Simulation summary

- AgIr₄Rh₂ [Amm2, #38]: PET-OMat-S (machine-learned potential) atomic volume 14.8 Å^3/atom